Computed values

crystal	symmetry	theory	mean first-shell distance at the Cs site [angstrom]
Cs$_2$TlGaSe$_6$	Cm	PBEsol	3.830